DFT results

| compound | symmetry | case | functional | lattice thermal conductivity in its best direction at 300 K by the Boltzmann equation in r2SCAN [W/(m K)] | mean lattice thermal conductivity with one isotope of each element at 300 K by the Boltzmann equation in r2SCAN [W/(m K)] | share of the heat-carrying phonons' scattering that is by four-phonon collisions at 300 K by the Boltzmann equation in r2SCAN [%] | free path beyond which half of the heat is carried at 300 K by the Boltzmann equation in r2SCAN [nm] | lattice thermal conductivity along a at 300 K by the Boltzmann equation in r2SCAN [W/(m K)] | lattice thermal conductivity along b at 300 K by the Boltzmann equation in r2SCAN [W/(m K)] |
|---|---|---|---|---|---|---|---|---|---|
| Be4TeSe3 | P-43m | temperature: 300, grain: 20 | r2SCAN+rVV10 | 49.63 | 76.91 | 5.9 | 143.8 | 49.63 | 49.63 |
| RaCu2O4 | Cmmm | temperature: 300 | r2SCAN | 25.76 | 11.57 | 11.0 | 14.4 | 25.76 | 3.66 |
| SrB2C8 | Ima2 | temperature: 300 | r2SCAN | 77.87 | 56.66 | 4.5 | 37.2 | 5.41 | 58.58 |
| Cs2PdC2 | No. 164 | temperature: 300 | r2SCAN | 11.43 | 4.64 | 16.9 | 14.7 | 1.13 | 1.13 |
| Mg3Ga2SiO8 | No. 212 | temperature: 300 | r2SCAN | 29.48 | 29.99 | 2.1 | 168.6 | 29.48 | 29.48 |
| Mg2PbBi2 | No. 164 | temperature: 300 | r2SCAN+rVV10 | 0.81 | 0.81 | 16.0 | 17.1 | 0.80 | 0.80 |
| Be4Sb2SiTe3 | No. 119 | temperature: 300 | r2SCAN | 60.72 | 74.20 | 11.1 | 150.6 | 60.72 | 60.72 |
| CaPd3O6 | No. 65 | temperature: 300 | r2SCAN | 44.35 | 42.43 | 4.9 | 156.0 | 41.97 | 35.06 |